First-principles data

ZrRuCoAl in F-43m / GGA-PBEsol / elastic constant C44: 93.94 GPa / ν_VRH: 0.285 / vL (polycrystal): 6.354 km s⁻¹ / aggregate shear-wave velocity VS: 3.482 km s⁻¹ / elastic Debye temperature θD: 476.3 K
CdHgS2 in R3m, No. 160 / r²SCAN / minimum optical phonon frequency ω_min at the Γ point (imaginary modes negative): 20.43 1/cm
Sn4SSeTe2 in R3m / HSE03 (remark: doubtful: the gap is so narrow that the bands may be inverted) / conduction-band effective mass: 0.17 mₑ
Sr2LaRuO6 in P-1, No. 2 / B3PW91 (remark: not the ground state) / computed Eg: 2.45 eV
MgPtCu4 in F-43m, No. 216 / GGA-PBEsol / polarization-averaged intraband plasma energy: 5.555 eV / direction-averaged ρλ: 10.46 10⁻¹⁶ Ω m² / ν_VRH: 0.333 / vL (polycrystal): 4.758 km s⁻¹ / aggregate shear-wave velocity VS: 2.379 km s⁻¹ / elastic Debye temperature θD: 338.5 K
TiCo2Ga in Fm-3m, +4.5% biaxial strain in the (001) plane / SevenNet-l3i5 (machine-learned potential) / strain energy per atom: 15.29 meV/atom / avg. in-plane stress (+ = tension): 5.463 GPa
Li4In3Ga in P4/mmm, No. 123, using the Mg4In3Ga cell parameters / r²SCAN / near-Fermi-level density of states (DOS, window half-width ≈ 0.2 eV): 0.327 states/eV per atom
NaAu3SnTe4 in P-43m, No. 215 / HSE (remark: doubtful) / near-Fermi-level density of states (DOS, window half-width ≈ 0.2 eV): 0.245 states/eV per atom
HgZn4S5 in I-4, No. 82, (001) biaxial strain, ε = -0.8% / GGA-PBEsol / strain energy per atom: 0.673 meV/atom / avg. in-plane stress (+ = tension): -0.669 GPa
MnIrTe in F-43m, No. 216 / optB88-vdW / near-Fermi-level density of states (DOS, window half-width ≈ 0.2 eV): 0.465 states/eV per atom / average Fermi velocity: 4.263 10⁵ m/s / degree of spin polarisation around EF: 90.05 % / highest spin magnetic moment among all atomic sites: 3.949 Bohr magnetons
InAl3As4 in P-43m, No. 215, uniaxially strained by +1.6% along [001] / DD-r2SCANH / computed Eg (direct): 2.249 eV
Ba6Se3TeS2 in C2/m / LDA / computed Eg: 1.73 eV